Calculated properties

amorphous InGaZnO₄ with a low mass density of 5.24 g cm⁻³, O atom (neighbours Ga at 1.86 Å (which has 3 O), Zn at 2.06 Å (5 O), Zn at 2.16 Å (4 O), In at 2.19 Å (5 O); 2.7 Å from the defect) at interstitial H (charge -1; as H on metal; nearest metals Ga at 1.6 Å, Ga at 2.5 Å, In at 2.7 Å, Ga at 3.2 Å and Ga at 3.8 Å) / r²SCAN (remark: not checked against measurements; a learned potential made the glass; usually not the lowest form at this charge; without the cell's charged background, about 0.2 eV higher per unit of positive charge; with the core hole its sign may differ) / ΔEB(O 1s, initial state) with respect to the pristine-film O average -0.61 eV / initial-state O 1s core-level binding energy shift relative to the same atom in the defect-free structure -0.46 eV